First-principles data

Formula & Symmetry & Case & Method & Remark & Result \\
\hline
monoclinic HfO2 & P21/c & N on O's site, on the O site with 3 Hf neighbours at a mean 2.08 Å, net spin 1 μB at charge +2 and 0 μB at charge +1, in a metastable form at charge +1 & HISS & it has rearranged away from the named sites; one charge is never the lowest (negative U); such values missed their lab check & full width at half maximum of the emission band at 0 K for electron capture at charge +2 0.47 eV \\
β-silicon nitride & - & C interstitial, total spin moment of 0 μB in the +4 charge state and 1 μB in the +3 charge state & HISS & an unsure charge correction; such values missed their lab check & full width at half maximum of the emission band at 0 K for electron capture at charge +4 0.66 eV \\
diamond cubic silicon & - & substitutional Sn next to a H interstitial, spin state with total moment 0 μB for defect charge +1 and 1 μB for defect charge 0, metastable form of the defect at charge +1 & HISS & one charge is never the lowest (negative U); such values missed their lab check & full width at half maximum of the emission band at 0 K for electron capture at charge +1 0.13 eV \\
4H-silicon carbide & - & Ni interstitial, total spin moment of 1 μB in the +1 charge state and 0 μB in the 0 charge state & HSE & such values missed their lab check & full width at half maximum of the emission band at 0 K for electron capture at charge +1 0.38 eV \\